First-principles data

When a CrV5(100) slab [Cmmm] (10.4 Å film) is calculated with DFT (LDA), the density of states within about 0.2 eV of the Fermi level is 1.490 states/eV per atom.
We ran DFT-HSE06 on alpha-RbN3 and found that its calculated widest gap near the Fermi level is 5.553 eV and its calculated gap between filled and empty levels is 5.553 eV.
When an orthorhombic GaAgS2(010) slab (7.9 Å film) is calculated with DFT-HSE06, the surface energy is 0.4 J/m².
When Sr2AgAl [P21/m] is calculated with TM, the calculated band gap is 0.0 eV.
We ran HSE12s on a Ru4WTi3(11-20) slab [R-3m] (6.5 Å film) and found that its calculated band gap is 0.0 eV.
When a Zn2CdSe3(11-20) slab [P3m1] (4.1 Å film) is calculated with PBE0@PBE, the calculated smallest direct gap is 3.863 eV.
When ScIn5N6 [Pmm2] is calculated with DFT-HSE06, the calculated band gap is 1.2 eV.
When Sn5Ge7 [Cm] is calculated with GFN1-xTB (tight binding), the bulk modulus is 67 GPa.
When a CuLaO3(010) slab [Ama2] (12.7 Å film) is calculated with DFT-PBEsol, the ionization potential is 4.7 eV.
We ran SG4 on an indium-for-aluminum substitution (In(Al)) (7-fold site) in Al7Au2Sr3 [C2/m] (1 in 21) (remark: doubtful: it includes the strain energy of another functional's geometry) and found that its substitution energy is 0.0 eV.
When Hf substituting for Ca in CaWO4 [I41/a] (25% Hf) is calculated with MS0 (remark: doubtful: the moment doesn't fit the electron count, so bands are partly filled on this k-mesh), the net spin moment of the cell is 1.112 μB and the largest spin moment on one atom is 0.743 μB.
When a phosphorus-for-sulfur substitution (P(S)) (site 2 of 2) in KHS [Pmc2_1] (1 in 8) is calculated with DFT-PBEsol, the net spin moment of the cell is 1 μB.
When a strontium-for-uranium substitution (Sr(U)) in Al2U [Fd-3m] (1 in 8) is calculated with HISS (remark: doubtful: the cells may be in different spin or electronic states, so their differences needn't come from the stated change), the density of states within about 0.4 eV of the Fermi level is 0.469 states/eV per atom, the spin polarisation near the Fermi level is 6.06 %, the net spin moment of the cell is 19.38 μB and the largest spin moment on one atom is 2.342 μB.
When the (100) surface of LaVNiP2 [I-4m2] (7.6 Å film) is calculated with r2SCAN+rVV10, the ionization potential is 3.9 eV.
When the neutral boron interstitial (B(i)) in Al3Cu2Sr [Cmcm] (24-atom cell) is calculated with DFT-PBEsol, the density of states within about 0.4 eV of the Fermi level is 0.326 states/eV per atom.
We ran DFT-PBEsol on a neutral Ca-on-Pd antisite in Ca2Pd6Sn [P-3] (27-atom cell) and found that its density of states within about 0.4 eV of the Fermi level is 0.405 states/eV per atom.